1. rutile TiO₂, Ir(Ti) center, spin-polarized, total moment 2 μB at charge state +1 and 1 μB at charge state 0: r2SCAN + one-dimensional multiphonon theory with HSE06 coupling (remark: depends on the cell's size; the host also self-traps holes; depends on where the coupling is taken; such values missed their lab check badly, and real capture can be far faster) direct multiphonon capture cross-section at 300 K (hole capture at charge 0) 6.7e-16 cm²
2. GaN (gallium nitride), Ca(Ga)-Si(Ga) complex, spin-polarized, total moment 1 μB at charge state +1 and 0 μB at charge state 0: r2SCAN + one-dimensional multiphonon theory with HSE06 coupling (remark: one charge would lose its carrier to a band; such values missed their lab check badly, and real capture can be far faster) direct multiphonon capture cross-section at 300 K (hole capture at charge 0) 1.6e-17 cm²
3. β-Ga2O3 in C2/m, Na on Ga's site, on the Ga site with 6 O neighbours at a mean 2.00 Å, net spin 1 μB at charge -1 and 0 μB at charge -2: HSE06 + one-dimensional multiphonon theory (remark: the carrier changes its orbital on the way; the host also self-traps holes; from an extrapolated curve; near or past the s-wave limit, so it only shows fast capture; such values missed their lab check badly, and real capture can be far faster) direct multiphonon capture cross-section at 300 K (hole capture at charge -2) 2.3e-13 cm², direct multiphonon capture cross-section at 150 K (hole capture at charge -2) 3.7e-13 cm², direct multiphonon capture cross-section at 450 K (hole capture at charge -2) 1.9e-13 cm², direct multiphonon capture coefficient at 300 K (hole capture at charge -2) 1.4e-06 cm³/s, activation energy of the capture cross-section near 300 K (hole capture at charge -2) -0.01 eV
4. InGaZnO₄ (indium gallium zinc oxide) in P2/m, N(O)-Sn(Ga) complex, ordered cation arrangement, at the O site with 2 Ga and 2 Zn nearest neighbours, mean distance 2.03 Å, net magnetization 1 μB in charge state +1 and 0 μB in charge state 0, metastable structure in charge state 0: r2SCAN + one-dimensional multiphonon theory with HSE06 coupling (remark: depends on where the coupling is taken; such values missed their lab check badly, and real capture can be far faster) direct multiphonon capture cross-section at 300 K (hole capture at charge 0) 1.8e-14 cm²
5. monoclinic ZrO₂ in P2₁/c, Pd(Zr) center, spin-polarized, total moment 1 μB at charge state +1 and 0 μB at charge state 0: r2SCAN + one-dimensional multiphonon theory with HSE06 coupling (remark: the same atoms are lower as another defect; the host also self-traps holes; from an extrapolated curve; such values missed their lab check badly, and real capture can be far faster) direct multiphonon capture cross-section at 300 K (hole capture at charge 0) 5e-18 cm²
6. MgO in Fm-3m, C on O's site, net spin 1 μB at charge +3 and 2 μB at charge +2, in a metastable form at charge +3: HISS + one-dimensional multiphonon theory with HSE06 coupling (remark: it has rearranged away from the named sites; one charge is never the lowest (negative U); one vibration describes it poorly; the repulsion is overstated; such values missed their lab check badly, and real capture can be far faster) direct multiphonon capture cross-section at 300 K (hole capture at charge +2) 3.2e-22 cm²
7. rutile SnO2 in P42/mnm, Bi on Sn's site, net spin 0 μB at charge +1 and 1 μB at charge 0: HSE06 + one-dimensional multiphonon theory (remark: other routes probably dominate; such values missed their lab check badly, and real capture can be far faster) direct multiphonon capture cross-section at 300 K (hole capture at charge 0) 2.7e-22 cm², direct multiphonon capture cross-section at 150 K (hole capture at charge 0) 1.1e-22 cm², direct multiphonon capture cross-section at 450 K (hole capture at charge 0) 1.1e-21 cm², direct multiphonon capture coefficient at 300 K (hole capture at charge 0) 2.7e-15 cm³/s, activation energy of the capture cross-section near 300 K (hole capture at charge 0) 0.07 eV
8. CdTe (cadmium telluride), Mo(Cd) center, spin-polarized, total moment 3 μB at charge state +1 and 4 μB at charge state 0: DD-r2SCAN + one-dimensional multiphonon theory with HSE06 coupling (remark: from an extrapolated curve; such values missed their lab check badly, and real capture can be far faster) direct multiphonon capture cross-section at 300 K (hole capture at charge 0) 3.3e-20 cm²
9. hexagonal La₂O₃ in P-3m1, Sn(La) center, spin magnetic moments of 0 and 1 μB in charge states +1 and 0, respectively, metastable in charge state +1: HISS + one-dimensional multiphonon theory with HSE06 coupling (remark: one charge is never the lowest (negative U); the host also self-traps holes; such values missed their lab check badly, and real capture can be far faster) direct multiphonon capture cross-section at 300 K (hole capture at charge 0) 2.3e-24 cm²
10. GaP (gallium phosphide), Ge(P) center, spin-polarized, total moment 1 μB at charge state 0 and 0 μB at charge state -1: DD-r2SCAN + one-dimensional multiphonon theory with HSE06 coupling (remark: from an extrapolated curve; near or past the s-wave limit, so it only shows fast capture; such values missed their lab check badly, and real capture can be far faster) direct multiphonon capture cross-section at 300 K (hole capture at charge -1) 1.1e-13 cm²
11. AlN (aluminum nitride), Ti(Al) center, spin-polarized, total moment 1 μB at charge state 0 and 2 μB at charge state -1: HISS + one-dimensional multiphonon theory with HSE06 coupling (remark: such values missed their lab check badly, and real capture can be far faster) direct multiphonon capture cross-section at 300 K (electron capture at charge 0) 3.5e-17 cm²
12. 4H-SiC in P63mc, O on C's site next to Sc on Si's site, on the hexagonal site of C and the quasi-cubic site of Si, net spin 1 μB at charge 0 and 0 μB at charge -1: r2SCAN + one-dimensional multiphonon theory with HSE06 coupling (remark: such values missed their lab check badly, and real capture can be far faster) direct multiphonon capture cross-section at 300 K (electron capture at charge 0) 5e-15 cm²
13. Ge, W(Ge) center, spin-polarized, total moment 2 μB at charge state 0 and 1 μB at charge state -1: HISS + one-dimensional multiphonon theory with HSE06 coupling (remark: the spin is unsure; other routes probably dominate; such values missed their lab check badly, and real capture can be far faster) direct multiphonon capture cross-section at 300 K (electron capture at charge 0) 1.6e-19 cm²
14. bixbyite In₂O₃, Ag(In) center, on In bonded to 6 O at 2.18 Å on average, magnetization 1 μB per cell at charge +1 and 0 μB per cell at charge 0, not the lowest-energy form at charge 0: HSE06 + one-dimensional multiphonon theory (remark: a lower electronic state was found; other routes probably dominate; such values missed their lab check badly, and real capture can be far faster) direct multiphonon capture cross-section at 300 K (electron capture at charge +1) 3.2e-16 cm², direct multiphonon capture cross-section at 150 K (electron capture at charge +1) 3.1e-16 cm², direct multiphonon capture cross-section at 450 K (electron capture at charge +1) 3.6e-16 cm², direct multiphonon capture coefficient at 300 K (electron capture at charge +1) 7.9e-09 cm³/s, activation energy of the capture cross-section near 300 K (electron capture at charge +1) 0.01 eV
15. Si, Al(Si)-Ga(Si) complex, spin-polarized, total moment 0 μB at charge state 0 and 1 μB at charge state -1: HISS + one-dimensional multiphonon theory with HSE06 coupling (remark: from an extrapolated curve; such values missed their lab check badly, and real capture can be far faster) direct multiphonon capture cross-section at 300 K (electron capture at charge 0) 8.3e-17 cm²
16. cubic BAs in F-43m, Sc on B's site, net spin 1 μB at charge +1 and 0 μB at charge 0: HSE06 + one-dimensional multiphonon theory (remark: it has rearranged away from the named sites; from an extrapolated curve; such values missed their lab check badly, and real capture can be far faster) direct multiphonon capture cross-section at 300 K (hole capture at charge 0) 4.3e-15 cm², direct multiphonon capture cross-section at 150 K (hole capture at charge 0) 8.7e-16 cm², direct multiphonon capture cross-section at 450 K (hole capture at charge 0) 6.3e-15 cm², direct multiphonon capture coefficient at 300 K (hole capture at charge 0) 7.3e-08 cm³/s, activation energy of the capture cross-section near 300 K (hole capture at charge 0) 0.04 eV